RPBE gives H at the Σ5 (210)[001] symmetric tilt grain boundary in fcc Cu (one solute atom per 0.86 nm²) (remark: the same calculation in r2SCAN missed its lab check) a solute trapping energy at the most stable trap site relative to an interstitial site in bulk Cu, negative if trapped of -0.21 eV.